Simulation summary

Calculations on the B interstitial (B<sub>i</sub>) in m-hafnium oxide (charge +1, atom: Hf with 7 O at 2.04 to 2.19 Å and 1 B at 2.57 Å, 2.6 Å from the defect) with HSE06 ΔSCF on r2SCAN geometries (remark: such values missed their lab check, which had only other elements; the frozen core may make Hf's shifts 10 to 20% too large) yield a Hf 4f core-level shift relative to the perfect crystal of 0.43 eV.
With r2SCAN ΔSCF, we obtain for a Hf atom (bonded to 7 O at 2.07 to 2.48 Å and 1 Cl at 2.76 Å; bonded to the added Cl; 3.4 Å into the amorphous HfO2 from the electrode's outer plane) at Cl on O's site (2.3 Å into the amorphous HfO2 from the electrode's outer plane) in a stack of amorphous HfO<sub>2</sub> sandwiched between TiN(001) electrodes with 5.2 additional O atoms/nm² (remark: atoms' shifts narrowly missed their lab check; one small model of the interface; the stack has a lower, rebuilt form; a final state screened by an electron from the metal, up to 1 eV under the poorly screened one; the frozen core made Hf's shifts 21% too large in test molecules) a ΔBE (Hf 4f, same atom, with defect minus without) of -0.05 eV.
Calculations on Hf-site Al (Al<sub>Hf</sub>) in ordered Hf<sub>0.5</sub>Zr<sub>0.5</sub>O<sub>2</sub> (Pc) (polar orthorhombic phase, Hf and Zr in alternate (001) planes, charge -1, atom: Hf with 7 O at 2.01 to 2.29 Å, 3.7 Å from the defect) with r2SCAN ΔSCF (remark: such values missed their lab check, which had only other elements; the frozen core may make Hf's shifts 10 to 20% too large) yield a Hf 4f core-level shift relative to the perfect crystal of -0.38 eV, an initial-state contribution to the Hf 4f core-level shift relative to the perfect crystal of -0.39 eV and a core-hole screening component of the hafnium 4f XPS chemical shift vs. the defect-free crystal of 0.01 eV.
With PBEsol ΔSCF on HSE06 geometries, we obtain for a Hf atom (bonded to 6 O at 1.94 to 2.19 Å; 0.2 Å into the amorphous HfO2 from the interface) in a stack of amorphous HfO<sub>2</sub> on an amorphous SiO<sub>2</sub> substrate (remark: atoms' shifts narrowly missed their lab check; one small model of the interface; the frozen core made Hf's shifts 21% too large in test molecules) a hafnium 4f binding energy minus its average over the interior of the amorphous HfO<sub>2</sub> layer of -0.09 eV, an initial-state Hf 4f core-level shift with respect to the average line position inside the a-HfO<sub>2</sub> of -0.38 eV and a final-state screening component of the Hf 4f XPS shift from the mean line in the bulk-like region of the amorphous HfO<sub>2</sub> of 0.29 eV.